First-principles data

A Ga atom (bonded to 4 O; 3.00 Å from the defect) at interstitial H (charge -1; as H on metal; nearest metals Zn at 1.7 Å, In at 1.9 Å, Zn at 2.6 Å, Ga at 2.8 Å and Ga at 3.0 Å) in a-InGaZnO<sub>4</sub> obtained at a quenching rate of 270 K ps⁻¹ was studied in r2SCAN meta-GGA (remark: such values missed their lab check; a learned potential made the glass; usually not the lowest form at this charge), where its NQCC C_Q for Ga-71 equals 19.5 MHz and its asymmetry η<sub>Q</sub> of the quadrupole coupling tensor equals 0.39.
Within HSE06 on r2SCAN geometries, a Ga atom (neighbours O at 1.86, 1.87, 1.91, 1.92 and 2.18 Å; nearest metal Zn at 2.85 Å; 2.5 Å from the defect) at interstitial H (charge +1; as a hydroxyl; nearest metals Zn at 2.4 Å, Ga at 2.5 Å, In at 2.6 Å, In at 2.7 Å and In at 2.7 Å) in amorphous In-Ga-Zn-O (In:Ga:Zn = 2:1:1) (remark: such values missed their lab check; a learned potential made the glass) is found to have a NQCC C_Q for Ga-71 of -16.7 MHz and an asymmetry η<sub>Q</sub> of the quadrupole coupling tensor of 0.32.
A Ga atom (bonded to 4 O; 3.61 Å from the defect) at an O vacancy holding two H (charge 0; as two H on metals; the missing O was bonded to 1 In and 3 Zn; nearest metals Zn at 1.8 Å, In at 2.1 Å, Zn at 2.1 Å, Zn at 2.6 Å and Zn at 3.5 Å) in amorphous In-Ga-Zn-O (In:Ga:Zn = 1:1:2) was studied in HSE06 on r2SCAN geometries (remark: such values missed their lab check; a learned potential made the glass), where its NQCC C_Q for Ga-71 equals -15.5 MHz.
A Ga atom (bonded to 4 O; 3.98 Å from the defect) at interstitial H (charge -1; as H on metal; nearest metals Ga at 1.5 Å, Zn at 2.5 Å, In at 2.5 Å, Ga at 3.0 Å and Zn at 3.4 Å) in amorphous In-Ga-Zn-O (In:Ga:Zn = 1:3:2) was studied in LAK on r2SCAN geometries (remark: such values missed their lab check; a learned potential made the glass; usually not the lowest form at this charge), where its NQCC C_Q for Ga-71 equals -15.4 MHz.
A Ga atom (bonded to 4 O at 1.83 to 1.90 Å) in amorphous In-Ga-Zn-O (In:Ga:Zn = 2:3:1) (defect-free, melt-quenched sample 2) was studied in LAK on r2SCAN geometries (remark: such values missed their lab check; a learned potential made the glass), where its NQCC C_Q for Ga-71 equals 10.9 MHz.
Within LAK on r2SCAN geometries, a Ga atom (bonded to 4 O at 1.76 to 1.96 Å) in amorphous Ga-Zn oxide (Ga:Zn = 1:1) (defect-free, quenched sample 2) (remark: such values missed their lab check; a learned potential made the glass) is found to have a NQCC C_Q for Ga-71 of 27.0 MHz.
A Ga atom (bonded to 5 O at 1.91 to 1.99 Å) in Ga-Zn-O in the amorphous phase (Ga:Zn at. ratio 2:1) (defect-free, melt-quenched sample 2) was studied in r2SCAN meta-GGA (remark: such values missed their lab check; a learned potential made the glass; the sign means little, as η is near 1), where its NQCC C_Q for Ga-71 equals -9.9 MHz and its asymmetry η<sub>Q</sub> of the quadrupole coupling tensor equals 0.93.
Within HSE06 on r2SCAN geometries, a Ga atom (bonded to 4 O; 3.95 Å from the defect) at an O vacancy (charge 0; the missing O was bonded to 1 In and 2 Ga; nearest metals Ga at 1.6 Å, Ga at 1.7 Å, In at 2.0 Å, Ga at 3.0 Å and Ga at 3.3 Å) in amorphous In-Ga-Zn-O (In:Ga:Zn = 1:4:1) (remark: such values missed their lab check; a learned potential made the glass) is found to have a NQCC C_Q for Ga-71 of 18.5 MHz.
Within r2SCAN meta-GGA, a Ga atom (bonded to 5 O; 3.94 Å from the defect) at an O vacancy holding two H (charge 0; as two H on metals; the missing O was bonded to 3 Ga; nearest metals Ga at 1.6 Å, Ga at 1.8 Å, Ga at 2.7 Å, Ga at 2.8 Å and Ga at 3.4 Å) in amorphous Ga<sub>2</sub>O<sub>3</sub> (remark: such values missed their lab check; a learned potential made the glass) is found to have a NQCC C_Q for Ga-71 of -14.1 MHz and an asymmetry η<sub>Q</sub> of the quadrupole coupling tensor of 0.61.
Within r2SCAN meta-GGA, a Ga atom (bonded to 4 O; 2.68 Å from the defect) at interstitial H (charge -1; as a hydroxyl; nearest metals Ga at 2.7 Å, In at 2.7 Å, In at 2.8 Å, In at 2.9 Å and In at 3.1 Å) in amorphous In-Ga-Zn oxide (In:Ga:Zn = 2:2:1) (remark: such values missed their lab check; a learned potential made the glass; metals trap two of the electrons, and in HSE06 such forms are almost never as stable as charge +1) is found to have a NQCC C_Q for Ga-71 of -14.4 MHz and an asymmetry η<sub>Q</sub> of the quadrupole coupling tensor of 0.85.
A Ga atom (bonded to 6 O at 1.91 to 2.10 Å) in amorphous In-Ga-Zn oxide (In:Ga:Zn = 1:3:6) (defect-free, quenched sample 3) was studied in HSE06 on r2SCAN geometries (remark: such values missed their lab check; a learned potential made the glass), where its NQCC C_Q for Ga-71 equals 6.9 MHz.
Within HSE06 on r2SCAN geometries, a Ga atom (neighbours O at 1.80, 1.86 and 1.87 Å; H at 1.70 Å; nearest metal In at 2.95 Å; 1.7 Å from the defect) at an O vacancy holding one H (charge +1; as H on metal; the missing O was bonded to 2 In, 1 Ga and 1 Zn; nearest metals Ga at 2.0 Å, In at 2.3 Å, In at 2.5 Å, Zn at 2.5 Å and In at 3.4 Å) in amorphous In-Ga-Zn-O (In:Ga:Zn = 5:1:3) (remark: such values missed their lab check; a learned potential made the glass) is found to have a NQCC C_Q for Ga-71 of -19.5 MHz and an asymmetry η<sub>Q</sub> of the quadrupole coupling tensor of 0.66.
Within r2SCAN meta-GGA, a Ga atom (neighbours O at 1.84, 1.85 and 1.89 Å; H at 1.59 Å; nearest metal In at 2.99 Å; 1.59 Å from the defect) at an O vacancy holding one H (charge +1; as H on metal; the missing O was bonded to 3 In and 1 Ga; nearest metals Ga at 1.8 Å, In at 2.3 Å, In at 2.4 Å, In at 2.8 Å and In at 3.7 Å) in In-Ga-O in the amorphous phase (In:Ga at. ratio 3:1) (remark: such values missed their lab check; a learned potential made the glass) is found to have a NQCC C_Q for Ga-71 of 21.8 MHz and an asymmetry η<sub>Q</sub> of the quadrupole coupling tensor of 0.79.
A Ga atom (bonded to 4 O; 3.35 Å from the defect) at interstitial H (charge -1; as H on metal; nearest metals Ga at 1.5 Å, Ga at 2.8 Å, Ga at 3.1 Å, Ga at 3.3 Å and In at 3.4 Å) in In-Ga-O in the amorphous phase (In:Ga at. ratio 1:5) was studied in HSE06 on r2SCAN geometries (remark: such values missed their lab check; a learned potential made the glass; usually not the lowest form at this charge), where its NQCC C_Q for Ga-71 equals -19.1 MHz.
Within r2SCAN meta-GGA, a Ga atom (bonded to 4 O; 2.60 Å from the defect) at an O vacancy (charge +2; the missing O was bonded to 2 In and 1 Ga; nearest metals In at 2.0 Å, In at 2.4 Å, Ga at 2.6 Å, Ga at 3.0 Å and Ga at 3.4 Å) in amorphous In-Ga-Zn-O (In:Ga:Zn = 3:2:1) (remark: such values missed their lab check; a learned potential made the glass) is found to have a NQCC C_Q for Ga-71 of 22.3 MHz and an asymmetry η<sub>Q</sub> of the quadrupole coupling tensor of 0.56.
Within r2SCAN meta-GGA, a Ga atom (bonded to 6 O at 1.92 to 2.33 Å) in amorphous In-Ga-Zn oxide (In:Ga:Zn = 1:2:1) (defect-free, quenched sample 1) (remark: such values missed their lab check; a learned potential made the glass) is found to have a NQCC C_Q for Ga-71 of 20.1 MHz and an asymmetry η<sub>Q</sub> of the quadrupole coupling tensor of 0.57.
A Ga atom (bonded to 4 O; 2.24 Å from the defect) at interstitial H (charge -1; as H on metal; nearest metals Zn at 1.7 Å, In at 2.1 Å, Ga at 2.2 Å, In at 3.2 Å and In at 3.7 Å) in amorphous In-Ga-Zn oxide (In:Ga:Zn = 4:1:1) was studied in LAK on r2SCAN geometries (remark: such values missed their lab check; a learned potential made the glass; usually not the lowest form at this charge; includes a lasting rearrangement of the glass), where its NQCC C_Q for Ga-71 equals -18.7 MHz.
A Ga atom (bonded to 4 O; 3.69 Å from the defect) at an O vacancy (charge 0; the missing O was bonded to 2 In and 1 Ga; nearest metals In at 1.6 Å, In at 1.8 Å, Ga at 2.2 Å, Ga at 3.6 Å and Ga at 3.7 Å) in amorphous In-Ga oxide (In:Ga = 1:1) was studied in HSE06 on r2SCAN geometries (remark: such values missed their lab check; a learned potential made the glass), where its NQCC C_Q for Ga-71 equals 23.3 MHz.
A Ga atom (bonded to 4 O; 3.34 Å from the defect) at an O vacancy (charge 0; the missing O was bonded to 2 Ga and 1 Zn; nearest metals Ga at 1.6 Å, Ga at 1.8 Å, Zn at 2.5 Å, Ga at 3.0 Å and Ga at 3.3 Å) in Ga-Zn-O in the amorphous phase (Ga:Zn at. ratio 5:1) was studied in LAK on r2SCAN geometries (remark: such values missed their lab check; a learned potential made the glass), where its NQCC C_Q for Ga-71 equals -7.9 MHz.
Within LAK on r2SCAN geometries, a Ga atom (bonded to 4 O; 3.48 Å from the defect) at interstitial H (charge +1; as a hydroxyl; nearest metals In at 2.7 Å, Ga at 2.7 Å, In at 2.8 Å, In at 2.8 Å and Ga at 3.2 Å) in amorphous In-Ga-Zn-O (In:Ga:Zn = 4:2:3) (remark: such values missed their lab check; a learned potential made the glass) is found to have a NQCC C_Q for Ga-71 of 14.6 MHz.
A Ga atom (bonded to 4 O; 3.57 Å from the defect) at an O vacancy (charge 0; the missing O was bonded to 1 Ga and 2 Zn; nearest metals Ga at 1.5 Å, Zn at 1.6 Å, Zn at 2.0 Å, Ga at 3.1 Å and Zn at 3.6 Å) in Ga-Zn-O in the amorphous phase (Ga:Zn at. ratio 1:2) was studied in LAK on r2SCAN geometries (remark: such values missed their lab check; a learned potential made the glass), where its NQCC C_Q for Ga-71 equals 12.2 MHz.
Within r2SCAN meta-GGA, a Ga atom (bonded to 5 O; 3.28 Å from the defect) at an O vacancy (charge +2; the missing O was bonded to 1 In and 2 Ga; nearest metals Ga at 2.6 Å, In at 2.7 Å, Ga at 2.8 Å, Zn at 3.3 Å and Ga at 3.3 Å) in amorphous In-Ga-Zn oxide (In:Ga:Zn = 2:1:2) (remark: such values missed their lab check; a learned potential made the glass) is found to have a NQCC C_Q for Ga-71 of 14.7 MHz and an asymmetry η<sub>Q</sub> of the quadrupole coupling tensor of 0.47.
A Ga atom (bonded to 4 O; 3.41 Å from the defect) at an O vacancy (charge 0; the missing O was bonded to 1 In and 3 Zn; nearest metals Zn at 1.5 Å, Zn at 1.7 Å, Zn at 1.8 Å, In at 2.3 Å and Zn at 3.3 Å) in amorphous In-Ga-Zn-O (In:Ga:Zn = 1:1:4) was studied in LAK on r2SCAN geometries (remark: such values missed their lab check; a learned potential made the glass), where its NQCC C_Q for Ga-71 equals -13.9 MHz.
A Ga atom (bonded to 5 O; 3.78 Å from the defect) at an O vacancy (charge +2; the missing O was bonded to 2 In and 1 Ga; nearest metals Ga at 2.1 Å, In at 2.4 Å, In at 2.7 Å, Ga at 3.0 Å and Ga at 3.4 Å) in amorphous In-Ga oxide (In:Ga = 1:2) was studied in r2SCAN meta-GGA (remark: such values missed their lab check; a learned potential made the glass), where its NQCC C_Q for Ga-71 equals 18.5 MHz and its asymmetry η<sub>Q</sub> of the quadrupole coupling tensor equals 0.77.